Q: What does r2SCAN meta-GGA give for In at the Σ11 (113)[1-10] symmetric tilt grain boundary in bcc Mo (one solute atom per 0.99 nm²) (remark: not checked against measurements)?
A: The solute segregation energy at the as-cleaved fracture surface, no redistribution to more stable sites, relative to a substitutional site in bulk Mo (negative means attraction to the surface) is -2.41 eV.